HISS run on HfZrZn4 (Immm), (100) surface, 8.5 Å film finished: calculated bandgap = 0.00 eV
PBEsol+SOC run on Co₂IrHf₂ (P4/mbm) finished: density of electronic states g(E) within roughly 0.2 eV on either side of the Fermi level = 0.852 states/eV per atom
r2SCAN run on Pd₂ScLa (P4/mmm) finished: density of electronic states g(E) within roughly 0.4 eV on either side of the Fermi level = 0.806 states/eV per atom
optPBE-vdW run on NiMg₃O₄ (Pm-3m), substitutional bismuth impurity at the nickel site (BiNi), sublattice concentration 1/8 (remark: doubtful: the moment doesn't fit the electron count, so bands are partly filled on this k-mesh) finished: calculated widest gap in the density of states around E_F = 0.492 eV, calculated occupied-unoccupied gap = 0.000 eV
PBEsol run on Au₆NiMg (P4/mmm), neutral antisite magnesium on the gold sublattice (MgAu) (site 1 of 2), 32-site supercell, all Δμ = 0 relative to the elemental phases finished: energy of formation = -0.98 eV
HSE06 run on ScYSe₂ (R3m) finished: density of electronic states g(E) within roughly 0.2 eV on either side of the Fermi level = 0.205 states/eV per atom, mean Fermi velocity ⟨v_F⟩ = 3.226 10⁵ m/s
LDA run on Ta₅Si₃ (Fmmm) finished: density of electronic states g(E) within roughly 0.4 eV on either side of the Fermi level = 0.377 states/eV per atom
PET-OMat-S (machine-learned potential) run on Al₂Ga₆N₅As₃ (P1), neutral antisite gallium on the arsenic sublattice (GaAs) (site 2 of 3), 32-site supercell, all Δμ = 0 relative to the elemental phases finished: energy of formation = 1.20 eV
r2SCAN run on Sn₃InAl₂Ir₄ (Pm) finished: volume per atom = 18.1 Å³ per atom
r2SCAN run on Au₂GeSb (11-20) surface (R-3m), 7.9 Å thick finished: density of electronic states g(E) within roughly 0.2 eV on either side of the Fermi level = 0.470 states/eV per atom
MACE-MPA-0 (machine-learned potential) run on Zr₃Sr₂O₈ (C2/m), substitutional scandium impurity at the zirconium site (ScZr) (site 2 of 2), sublattice concentration 1/6 finished: substitution energy = 1.17 eV
HSE06 run on MnRbFrF₆ (110) surface (F-43m), 9.4 Å thick finished: calculated bandgap = 5.47 eV
r2SCAN run on Cu₂Au₁₃ (P-1), substitutional zinc impurity at the gold site (ZnAu) (site 6 of 7), sublattice concentration 1/26 finished: density of electronic states g(E) within roughly 0.4 eV on either side of the Fermi level = 0.269 states/eV per atom
PBEsol run on ZrHf₃C₂S₂ (P3m1), substitutional tin impurity at the zirconium site (SnZr), sublattice concentration 1/4 finished: density of electronic states g(E) within roughly 0.4 eV on either side of the Fermi level = 0.240 states/eV per atom
WC run on Al2Te2Se (I41md) finished: volume per atom = 34.6 Å³ per atom
PBEsol run on ZnCu₃Pt (100) surface (C2/m), 8.2 Å thick finished: density of electronic states g(E) within roughly 0.2 eV on either side of the Fermi level = 0.355 states/eV per atom
OFR2 run on Pt₃Mg (Cmmm) finished: density of electronic states g(E) within roughly 0.4 eV on either side of the Fermi level = 0.665 states/eV per atom
DD-PBE0 run on Zn₂CdO₃ (Cc), neutral oxygen monovacancy (VO) (site 2 of 3), 36-atom supercell finished: calculated widest gap in the density of states around E_F = 2.126 eV, calculated occupied-unoccupied gap = 2.126 eV
HISS run on SnRh₂Ba (P6₃/mmc) finished: calculated bandgap = 0.00 eV
PET-OMat-S (machine-learned potential) run on Pr2O2Te (I4/mmm), (101) surface, 3.8 Å film finished: surface energy σ = 0.66 J m⁻²
PBEsol run on AuFr₄Br₃ (Cmmm), substitutional zinc impurity at the gold site (ZnAu), sublattice concentration 1/4 finished: net spin magnetisation per cell = 1 μ_B, largest single-site spin moment (m_max) = 0.292 μ_B
PBEsol run on Pd₆Y₂B (R-3m) finished: volume per atom = 15.8 Å³ per atom
PBEsol run on Si₄C₃Sn (R3m) (remark: without LO-TO splitting) finished: maximum zone-center phonon frequency (no LO-TO splitting) = 813 1/cm
MS-B86bl run on InTa₃B₂ (P6₃/mmc), neutral tantalum monovacancy (VTa) (6-fold site), 36-site supercell, all Δμ = 0 relative to the elemental phases (remark: doubtful: it includes the strain energy of another functional's geometry) finished: energy of formation = 7.70 eV